Simulation summary

At the r2SCAN+rVV10 level, lead metagermanate in #148 shows an electron mass in the lightest direction of 0.73 mₑ, an electron mass in the heaviest direction of 1.85 mₑ, a density-of-states mass of the electrons of 3.14 mₑ, an electrons' distance to the next band at their edge of 1.26 eV, an electrons' least distance to the next band, among the states near their edge of 0.92 eV and a distance from the electrons' edge to the other spin's of 0.00 eV.
According to our DFT code (r2SCAN), 10^20 cm⁻³ Ga-doped silicon grown at a temperature of 950 °C has a log10 of the holes per cm³ of 20.00, a log10 of the compensating charge per cm³ of 12.14, a log10 of the solubility per cm³ of 20.18 and a supersaturation of -0.0856 eV.
At the DFT (PBEsol) level, indium orthoarsenate in #152 shows a volume of 15.2 Å³/atom.
At the DFT (PBE) level, La₂AgAu in #225 shows a density of 8.78 g/cm³, an energy above competing phases of 23 meV/atom, a cohesive energy of 4.03 eV/atom and a states at Fermi level of 1.00 per eV per atom.
According to DFT (PBEsol), strontium digallide in #74 has a net moment of 0.00 μB/atom.
According to r2SCAN meta-GGA, hcp aluminium (101̄1) in #194 has a surface energy of 0.94 J/m2. In the lab, Al (fcc, Fm-3m) shows a mean surface energy of 1.1 J/m².
At the r2SCAN meta-GGA level, BaNiC in Pnma shows a volume of 22.0 Å³/atom.
According to HSE06 hybrid DFT, aluminum orthoarsenate in #65 has a calculated least direct gap of 3.62 eV.
At the DFT (PBEsol) level, La₂Co₂AlGe in #99 shows a density of 6.79 g/cm³ and a states at Fermi level of 0.67 per eV per atom.
According to our DFT code (PBEsol), Si: silicon with 2 Sn added and 3 Si removed, structure 1195c1 has an energy from the start of -0.41 eV.
According to VASP (RPBE), the Pt₃Sn/Ir(111) slab strained by +1% and held at 150 °C has a lowest exchange energy with the second layer of 0.72 eV, a M-CO stretch of atop CO of 478 cm⁻¹, a C-O stretch of atop CO of 2072 cm⁻¹, a desorption temperature of 242 K and a CO coverage of 0.006 ML.
At the r2SCAN meta-GGA level, TaSbAs in P4/nmm shows a net moment of 0.00 μB/atom.
According to r2SCAN meta-GGA, AgS in #225 has an energy of formation of -0.01 eV/atom.
According to r2SCAN meta-GGA, LuNiAs in #216 has a net moment of 0.00 μB/atom.
According to HSE06 hybrid DFT, CsInS₂ in #15 has a calculated least direct gap of 3.53 eV.
According to r2SCAN meta-GGA, TbTh₂Al₆ in #191 has a density of 6.28 g/cm³, an energy above competing phases of 34 meV/atom and a states at Fermi level of 0.38 per eV per atom.
At the r2SCAN meta-GGA level, the (331) surface of Ba2PdAu in Fm-3m shows a surface energy of 0.54 J/m2.
At the DD-RSH-CAM, with the vacuum from r2SCAN+rVV10 level, sulvanite-type copper tantalum telluride (110) shows an ionisation energy by DD-RSH-CAM of 4.99 eV and an electron affinity by DD-RSH-CAM of 3.09 eV.
At the r2SCAN meta-GGA level, BeB10C4 in C2 shows a net moment of 0.00 μB/atom.
At the r2SCAN meta-GGA level, MgAs₂O₆ in #15 shows a net moment of 0.00 μB/atom.
According to HSE (33% exact exchange) defect energies in mass action, GaAs doped to 10^20 cm⁻³ with zinc and grown at 900 °C with the anion chemical potential a fraction 0.6 of the way from the anion-poor to the anion-rich limit has a log10 of the holes per cm³ of 20.00, a log10 of the solubility per cm³ of 20.15 and a supersaturation of -0.0796 eV.
At the r2SCAN+rVV10 level, yttrium monohydride (100) in #131 shows a work function of 2.79 eV.
According to r2SCAN meta-GGA, spinel zinc gallium oxide in #227 has a hole self-trapping energy of 0.20 eV and a depth of the self-trapped hole's level of 0.94 eV.
According to our DFT code (r2SCAN), GaP, doped with 10^17.9 cm⁻³ Be, grown at 850 °C with anion share 0.7 has a log10 of the holes per cm³ of 17.82, a log10 of the compensating charge per cm³ of 12.57 and a supersaturation of -0.754 eV.
According to r2SCAN meta-GGA, Pd₃ThSe₄ in #223 has a volume of 21.8 Å³/atom.
At the r2SCAN+rVV10 level, ZrTaTe₄ in #12 shows a barrier to sliding of 3.27 meV/Å² and a barrier to sliding, at the harder gap if there are two of 3.27 meV/Å².
According to VASP (PBE, rigid bands), Br|Si2|H at −1.5% strain with 16.5×10¹² holes per cm² has a Stark shift of the gap of 27 meV.
At the r2SCAN meta-GGA level, the (11-22) surface of Lu5Ir3 in P63/mcm shows a surface energy of 1.23 J/m2.
According to r2SCAN meta-GGA, Cu₆ZnGa in #225 has a volume of 12.0 Å³/atom.
According to r2SCAN meta-GGA, La₂RhSi₂ in #12 has a volume of 23.0 Å³/atom.
According to HSE06 hybrid DFT, HgCdO₂ in #12 has a calculated band gap of 1.96 eV.
According to DFT (PBE), Rb₃BaAu₂Sn₂ in #166 (ISPIN = 1) has a volume of 47.1 Å³/atom.